First-principles data

trigonal ThSnI6 (space group P-31c, No. 163) | DFT-r2SCAN | atomic volume: 45 Å3/atom
orthorhombic CsMgAlF6 (space group Imma, No. 74) | DFT-HSE06 | theoretical electronic band gap: 9.4 eV
rhombohedral NiFe2TiO6 (space group R3, No. 146) | DFT-PBE | site magnetic moment (max.): 3.54 μB | magnetization: 0.00 T
orthorhombic KAuBr2 (space group Pnma, No. 62) | r2SCAN+rVV10 | magnetization M: 0.0 μB per atom
monoclinic Na2OsSbO6 (space group C2/m, No. 12) | DFT-r2SCAN | site magnetic moment (max.): 1.33 μB | magnetization: 0.00 T | energy by which FM order is favored over the best competing order: -40 meV per magnetic atom
orthorhombic Li9Mg3Ge4 (space group Pmm2, No. 25) | DFT-PBE | theoretical electronic band gap: 0.0 eV
Ti6InPb (space group R-3m) | DFT-r2SCAN | calculated density: 6.85 g/cm³ | crystal binding energy relative to isolated atoms: 4.26 eV/atom | density of states at the Fermi level: 0.69 per eV per atom
monoclinic MnFe4F15 (space group C2/c, No. 15) | a test of r2SCAN+U's magnetic order (no splitting calculated) | average altermagnetic splitting ⟨ΔE⟩ from HSE06: 0.000 eV
monoclinic La4I2BrCl3 (space group Cm, No. 8) | HSEsol | magnetization M: 0.0 μB per atom
TiCl3 (space group P-1) | DFT-PBE | magnetization M: 0.2 μB per atom
triclinic Ag2PdCl5 (space group P-1, No. 2) | DFT-HSE06 | theoretical electronic band gap: 0.9 eV
rhombohedral LiVMoF6 (space group R3, No. 146) | r2SCAN+U | theoretical smallest valence-to-conduction band separation at the same k-point: 2.97 eV
Li3ZnGa6 (space group R-3m) | DFT-r2SCAN | calculated density: 4.84 g/cm³ | crystal binding energy relative to isolated atoms: 2.58 eV/atom | density of states at the Fermi level: 0.03 per eV per atom
orthorhombic CoThTe3 (space group Cmcm, No. 63) | DFT-r2SCAN | calculated density: 8.66 g/cm³ | ΔE vs. competing phases: 95 meV per atom | crystal binding energy relative to isolated atoms: 4.33 eV/atom | density of states at the Fermi level: 0.26 per eV per atom
Cs2PbSnBi2 (space group P3m1) | DFT-HSE06 | theoretical smallest valence-to-conduction band separation at the same k-point: 0.44 eV | calculated density: 6.23 g/cm³
Ba3LaAs3 (space group R3c) | HSEsol | theoretical smallest valence-to-conduction band separation at the same k-point: 1.35 eV | calculated density: 5.66 g/cm³ | ΔE vs. competing phases: -12 meV per atom
orthorhombic K2TiO3 (potassium metatitanate) (space group Cmcm, No. 63) | DFT-r2SCAN | heat of formation: -2.7 eV/atom [lab value: formation enthalpy = -1610 kJ/mol]
tetragonal Li2CaOs2O7 (space group I4/mmm, No. 139) | r2SCAN linear response | magnon bandwidth from linear-response theory: 226 meV | linear-response Curie–Weiss temperature ΘCW: -845 K | spin-wave speed c from linear-response exchange parameters: 86.9 km s⁻¹
Ag2AuSbS3 (space group Cc) | r2SCAN+rVV10 | atomic volume: 22 Å3/atom
hexagonal K3TaTe5 (space group P-62m, No. 189) | r2SCAN+rVV10 | magnetization M: 0.0 μB per atom
Ga5Al4As5Te6 (space group C2) | DFT-r2SCAN | atomic volume: 27 Å3/atom
MnCrO4 (space group Cmcm) | r2SCAN+U | bulk modulus K: 63 GPa
tetragonal Na2PtH6 (space group I4/mmm, No. 139) | DFT-r2SCAN | atomic volume: 13 Å3/atom
CaMn3B8O16 (space group P1), double counting: following, kelvin: 600 | PBEsol+DMFT at 600 K, paramagnetic | theoretical energy gap of the paramagnetic state from dynamical mean-field theory: 6.2 eV | largest long-lived local moment along one axis in paramagnetic DMFT: 4.9 μB | largest equal-time local moment ⟨m_z²⟩^(1/2) from dynamical mean-field theory (DMFT): 4.89 μB